DFT results

At the harmonic transition-state theory on r2SCAN+rVV10//rev-vdW-DF2 level, the F-transfer step from adsorbed SiH₃F to the Mo(111) surface, SiH₃F* → SiH₃* + F* (remark: the same calculation in rev-vdW-DF2 missed its lab check on barriers; it probably has a faster way to split; DFT didn't follow the whole path) shows a 200 °C forward rate constant, log10(k/s⁻¹) of 11.9, a 300 °C forward rate constant, log10(k/s⁻¹) of 12.1, a 400 °C forward rate constant, log10(k/s⁻¹) of 12.3, a log10 of the backward rate constant in site⁻¹ s⁻¹ at 300 °C and unit coverages of -2.0 and a log10 of the reactive sticking coefficient at 300 °C of 0.0. At the harmonic transition-state theory on optB88-vdW//rev-vdW-DF2 level, the reaction CH3CO* → CH3* + CO* on Ru(10-11) (remark: the same calculation in rev-vdW-DF2 missed its lab check on barriers) shows a 200 °C forward rate constant, log10(k/s⁻¹) of 2.4, a 300 °C forward rate constant, log10(k/s⁻¹) of 4.3, a 400 °C forward rate constant, log10(k/s⁻¹) of 5.7 and a log10 of the backward rate constant in site⁻¹ s⁻¹ at 300 °C and unit coverages of -1.1.